{"formula": "Ga2Zr2SiTe", "sg": "Cmcm, No. 63", "xc": "r²SCAN+rVV10", "density [g cm⁻³]": 6.74, "cohesive energy per atom [eV/atom]": 4.89, "total density of states (TDOS) at E_F [per eV per atom]": 0.428}
{"formula": "MoVO5", "sg": "Cm, No. 8", "xc": "r²SCAN+U", "E_form [eV/atom]": -2.1}
{"formula": "tetragonal BiOBr", "xc": "r²SCAN+rVV10", "magnetization M [μB/atom]": 0.0}
{"formula": "Si3Ge5-on-Ge heterostructure at a strain of −0.1%", "xc": "VASP (LAK)", "remark": "positive if it keeps its carrier in the second material", "valence band offset [eV]": 0.197, "conduction-band offset ΔE_c [eV]": -0.145}
{"formula": "RaPaN2", "sg": "R-3m", "case": "(10-14) surface", "xc": "r2SCAN", "specific surface energy [J m⁻²]": 0.7}
{"formula": "Rh3In7", "sg": "Im-3m", "xc": "r2SCAN", "density [g cm⁻³]": 8.85, "formation energy with respect to competing phases [meV atom⁻¹]": 44, "cohesive energy per atom [eV/atom]": 3.68, "total density of states (TDOS) at E_F [per eV per atom]": 0.50}
{"formula": "CeSi", "sg": "Cmcm", "xc": "PBE", "density [g cm⁻³]": 5.95, "formation energy with respect to competing phases [meV atom⁻¹]": 30, "cohesive energy per atom [eV/atom]": 5.12, "total density of states (TDOS) at E_F [per eV per atom]": 2.73, "measured": "CeSi (Pnma): density = 5.67 g/cm³ (X-ray density)"}
{"formula": "LaP2", "sg": "P21/c", "xc": "r²SCAN+rVV10", "magnetization M [μB/atom]": 0.0}
{"formula": "Pd4NaRbP4 (2 0 1) surface", "sg": "Pmc21, No. 26", "xc": "r2SCAN", "remark": "perhaps lowered by a distortion", "specific surface energy [J m⁻²]": 0.4}
{"formula": "Cr2Ag6O9", "sg": "Fm-3m, No. 225", "xc": "r²SCAN+U", "cell volume per atom [Å³/atom]": 14}
{"formula": "Hf on nitride planes Al·Al·Al·Al·Al·Al·Al·Al·Al·Al·Al·Al·Al·Ga on GaN at +0% strain, In in channel plane 3", "xc": "Our DFT code (PBE)", "remark": "planes in order from the GaN", "sheet electron density [10¹²/cm²]": 32.9, "min. buckling of a nitride atomic layer [Å]": 0.57, "2DEG depth [Å]": 5.75, "subband splitting energy [eV]": 0.978}
{"formula": "SiC: 4H-SiC with 1 C and 1 N added, and 2 Si removed, structure 9a528d", "xc": "Our DFT code (PBEsol)", "energy relative to the starting structure [eV]": -0.30}